DFT results

With PBE0-D3(BJ)//ωB97X-D3(BJ), we obtain for the reaction MnO2Cl(g) + e⁻ → MnO2⁻(g) + Cl(g) (remark: not checked against measurements; a ground state's spin is unsure) a minimum energy thermochemically required for the reaction at 0 K of 0.73 eV.
Calculations on MoOCl4 on hydroxylated α-cristobalite SiO2(101) with 4.9 Q3 silanols per nm² (molecular adsorption, coverage 0.61 nm⁻²) with CCSD(T)-corrected RPA+rSE//r²SCAN+rVV10 (remark: not checked against measurements) yield an E_ads (negative for stable adsorption) of -0.90 eV.
Calculations on MoCl5 adsorbed on a full inhibitor layer of HCOOH (bound by HCOOH + OH* → CHO2* + H2O; 4.5 per nm²), less one molecule per cell, on amorphous Al2O3 with 7.2 OH per nm² (1.11 nm² cell) with transition-state theory on rev-vdW-DF2//r²SCAN+rVV10 (remark: not checked against measurements; one patch of a glass that a learned potential made; the slab has a lower form; with estimated vibrations) yield an Arrhenius parameter Ea of molecular desorption at 400 °C of 1.30 eV, a log10 of the rate constant for non-dissociative desorption in s⁻¹ at 250 °C of 4.9, a log10 of the rate constant for non-dissociative desorption in s⁻¹ at 400 °C of 7.8 and a log10 of the rate constant for non-dissociative desorption in s⁻¹ at 550 °C of 9.5.
With r²SCAN+rVV10, we obtain for SiH2(NEt2)2 adsorbed on Si(111), with one H on each top Si atom (coverage 0.65 per nm², intact) (remark: not checked against measurements) an E_ads (negative for stable adsorption) of -0.52 eV.
Calculations on the reaction O-H* + Mo(MeCp)(CO)2(NO) → O-Mo(CO)2(NO)* + MeCpH (Mo(MeCp)(CO)2(NO) = dicarbonyl(methylcyclopentadienyl)(nitrosyl)molybdenum) on amorphous TiO2 film surface with an areal OH density of 4.1/nm² (surface cell area 1.46 nm², p = 10 Pa) with transition-state theory on HSE06-D3(BJ)//r²SCAN+rVV10 (remark: not checked against measurements; one patch of a glass that a learned potential made) yield an Arrhenius activation energy of the gaseous product's desorption step, 250 °C of 1.02 eV and a log10 k_des (k_des in s⁻¹) for the gaseous product at 250 °C of 7.5.
With r²SCAN+rVV10, we obtain for a surface Ru atom (bonded to 6 Al and 4 Ru, and to Ti and I of the adsorbate; 0.1 Å above the adsorbate-free surface's top heavy atom; one of 2 alike) beside reacted TiI4 (split into I3Ti (on Al and Ru) and I (on Al and Ru)) on clean RuAl(110) (surface concentration Γ = 1.00 nm⁻²) (remark: other products may be lower) a shortest Ru-Al bond distance of 2.57 Å, a maximum Ru–Al bond length of 2.67 Å, a minimum Ru–Ru bond length of 2.78 Å, a length of the longest ruthenium–ruthenium bond of 3.05 Å, a distance from surface Ru to the bonded Ti atom of the adsorbate of 2.37 Å and a distance from surface Ru to the bonded I atom of the adsorbate of 2.81 Å.
With r²SCAN ΔSCF on r²SCAN+rVV10 geometries, we obtain for an N atom (in a molecule with no bond to the surface; bonded to H and 2 Si; accepting an H bond from O, donating an H bond to O) of intact adsorbed SiMe3(NHSiMe3) on amorphous InGaZnO4 with 6.9 OH per nm² (coverage 0.86 per nm²) (remark: its lab check passed, but had no case like this; one small patch, and a learned potential made the glass; the surface is metastable, as it has a lower form) a N 1s core-level binding energy (CLBE, from the surface's pre-adsorption vacuum level, aligned to one measured peak) of 402.56 eV.
Calculations on the reaction CH2CH* → C2H2* + H* on N/Ti-terminated TiN(100) with RPBE//rev-vdW-DF2 (remark: not checked against measurements) yield a ΔE of reaction with adsorbates at infinite separation of 1.73 eV.
Calculations on SiHOC(CH3)(CHC(CH3)(O))* → acac* + SiH* on the Ru/Si-terminated (110) surface of CsCl-type RuSi (acac: acetylacetonate) with optB88-vdW//rev-vdW-DF2 (remark: not checked against measurements) yield a ΔE of reaction with adsorbates at infinite separation of 0.64 eV.
With scalar-relativistic r²SCAN, we obtain for an isolated neutral Ta–Ir atom pair (lowest electronic state found, unrestricted calculation) a number of spin-up minus spin-down electrons with the atoms 1.2 Å apart of 2, a number of spin-up minus spin-down electrons with the atoms 1.3 Å apart of 2, a number of spin-up minus spin-down electrons with the atoms 1.8 Å apart of 2 and a number of spin-up minus spin-down electrons with the atoms 2 Å apart of 2.
Calculations on MoO2Cl2 adsorbed on a full inhibitor layer of bis(dimethylamino)dimethylsilane (bound by SiMe2(NMe2)2 + 2 H* → SiC4H13N* + C2H7N; 2.0 per nm²) on amorphous WO3 with 4.1 OH/nm² (model of the native oxide on W) (surface cell area 1.46 nm², p = 10 Pa) with transition-state theory on r²SCAN+rVV10 (remark: not checked against measurements; one patch of a glass that a learned potential made; other bonds change too; with estimated vibrations) yield a log10 of the fractional coverage of physisorbed or chemisorbed intact molecules in equilibrium with the gas at 400 °C, not counting reactions of -7.3.
Calculations on copper as a solute on the (110) face of Mo (Im-3m) ((5 4 -1) vicinal slab, no reconstruction, steps ∥ [1-11], terraces 11.5 Å across, 1 Cu/8.1 Å of step, Cu-for-Mo substitution in the surface layer at the step foot) with DFT-PBEsol yield a height h above the ideal (unrelaxed) step edge of -2.15 Å, an in-plane offset Δx from the unrelaxed step edge in the step-down direction of 1.40 Å and a nearest Cu–Mo separation of 2.69 Å.